Q: What does DFT (r2SCAN) give for Bi2ZnF11 (Ibam)?
A: The mean Bader basin volume (Bi) is 12.8 Å³, the mean Bader basin volume (Zn) is 9.2 Å³ and the mean Bader basin volume (F) is 14.9 Å³.

Q: What does r²SCAN+rVV10 give for monoclinic KZr₂Te₄ (C2/m)?
A: The nearest neighbours (Zr–Te) is 2.91 Å and the nearest neighbours (K–Te) is 3.46 Å.

Task: estimate the DFT (r2SCAN) result for orthorhombic TaV₆W₅ (Immm).
Answer: volume 14.6 Å³/atom

Q: What does r²SCAN+U give for MnSnO4 (I41md)?
A: The elastic constant (C11) is 444 GPa, the elastic constant (C12) is 21.6 GPa, the elastic constant (C13) is 147 GPa, the elastic constant (C33) is 464 GPa, the elastic constant (C44) is 120 GPa and the elastic constant (C66) is 30.4 GPa.

Task: estimate the DFT (r2SCAN) result for orthorhombic Ca₃MgAu₂ (Immm).
Answer: plasma frequency 3.83 eV, rms Fermi velocity 5.22 ×10⁵ m/s, resistivity times mean free path 19.2 ×10⁻¹⁶ Ω m², lowest plasma frequency 2.53 eV, highest plasma frequency 4.35 eV and resistivity times mean free path along best axis 14.9 ×10⁻¹⁶ Ω m²

Q: What does r²SCAN+rVV10 give for monoclinic Na₂MnHf₂Se₆ (C2/m)?
A: The magnetic moment is 0.00 μB/atom.

Task: estimate the hybrid DFT (HSE06) result for BaNiIr2 (R3m).
Answer: computed band gap 0.00 eV

Q: What does DFT (r2SCAN) give for orthorhombic CaCu₄Si₂ (Cmmm)?
A: The width of hyperbolic range is 0.00 eV and the mean interband ε2 from 800 to 2500 nm is 18.